Calculated properties

1. FeCoGa (I4mm), (100) facet, 4.3 Å film: HSE06 hybrid DFT total magnetic moment per atom 1.68 μ_B/atom
2. MnFe (P-6m2), (11-20) facet, 8.5 Å film: GGA-PBEsol (remark: doubtful) total magnetic moment per atom 0.58 μ_B/atom
3. K2VBr6 (C2/m), (001) facet, 11.8 Å film: vdW-DF2 total magnetic moment per atom 0.11 μ_B/atom
4. Ti2WCo3Ge3 (Amm2), (010) facet, 5.2 Å film: r2SCAN meta-GGA total magnetic moment per atom 0.57 μ_B/atom
5. BaCoF6 (R-3m): r2SCAN meta-GGA total magnetic moment per atom 0.62 μ_B/atom
6. U2Fe2Sn (P4/mbm), (100) facet, 3.6 Å film: DFT-LDA total magnetic moment per atom 0.62 μ_B/atom
7. Ni2Cu (I41/amd), (001) facet, 10.5 Å film: r2SCAN+rVV10 total magnetic moment per atom 0.40 μ_B/atom
8. TiMnPtAl (F-43m), (110) facet, 8.5 Å film: r2SCAN+rVV10 (remark: doubtful) total magnetic moment per atom 0.50 μ_B/atom
9. CaLaCo4P4 (P4/mmm): r2SCAN+SOC total magnetic moment per atom 0.30 μ_B/atom
10. Mn2Co4Au2N (I4/mmm): HSE06 hybrid DFT total magnetic moment per atom 1.66 μ_B/atom
11. ScMnRh2 (Fm-3m): r2SCAN meta-GGA total magnetic moment per atom 1.11 μ_B/atom
12. VS (P-6m2), (11-20) surface, 6.2 Å film: PBEsol+SOC total magnetic moment per atom 0.41 μ_B/atom